DFT results

| Crystal | Space group | Case | Method | Calculated smallest direct gap [eV] |
|---|---|---|---|---|
| SrSnS3 | C2/m | - | r2SCAN | 0.971 |
| CsGeSe3 | P-1 | - | WC | 1.419 |
| tetragonal CdHg2ZnTe4 | P-4m2 | under biaxial strain of -2% in the (110) plane | GW (G0W0 from HSE06) | 0.899 |
| trigonal cesium hexafluorozirconate (Cs2ZrF6) | P-3m1 | - | DD-r²SCANH | 12.34 |